DFT results

GGA-PBEsol predicts that the (11$\bar{2}$0) surface plane of CuPt-ordered In$_{0.5}$Ga$_{0.5}$Sb (6.7 Å slab) has a ⟨d$_{NN}$⟩ of 2.692 Å, a film thickness measured between the outermost atomic centers of 5.161 Å and a minimum distance between any two atoms of 2.635 Å.

PBE+D3(BJ) gives a 2D form of monoclinic Mo$_{3}$SSe$_{5}$ in #8 (3-layer slab) a ⟨d$_{NN}$⟩ of 2.483 Å, a distance between the outermost atomic planes of 16.04 Å and a mean interlayer spacing ⟨d⟩ of 6.318 Å.

GGA-PBE predicts that the (0001) surface of Co2AlSi2 in P-3m1 (4.6 Å film) has a ⟨d$_{NN}$⟩ of 2.344 Å, a film thickness measured between the outermost atomic centers of 3.031 Å and a minimum distance between any two atoms of 2.328 Å.

GGA-PBEsol predicts that the (11$\bar{2}$0) surface plane of rhombohedral GaAl$_{4}$P$_{3}$As$_{2}$ in #160 (3.9 Å slab) has a ⟨d$_{NN}$⟩ of 2.328 Å, a film thickness measured between the outermost atomic centers of 2.611 Å and a minimum distance between any two atoms of 2.292 Å.